First-principles data

formula  symmetry  system  method  remark  result
MgEr2Se4 spinel  -  -  r2SCAN+rVV10  4f levels left out  E_above_hull 4 meV atom⁻¹; D_calc 5.91 g/cc
InSiTe  R-3m, no. 166  at 600 kelvin  r2SCAN+rVV10  -  lattice thermal conductivity along the a axis within a single 100 nm grain 5.9 W/m·K; grain-interior phonon thermal conductivity parallel to b at 100 nm grain size 5.9 W/m·K; intragrain lattice thermal conductivity along c for a grain size of 100 nm 0.59 W/m·K
ilmenite-type SnMnO3  R-3, no. 148  at 300 kelvin  r2SCAN+U  -  lattice contribution to the thermal conductivity 8.5 W/m·K; lattice thermal conductivity κ_pure of isotopically pure material 8.6 W/m·K; phonon thermal conductivity κph in grains of size 100 nm 5.0 W/m·K; lattice contribution to the thermal diffusivity 3.2 mm²/s; constant-volume heat capacity 2.69 MJ/(m³ K); Cv-weighted anharmonic phonon linewidth as % of frequency 1.9
2H-SiC  -  -  DFT (r2SCAN)  -  nearest-neighbour Si–C distance 1.88 Å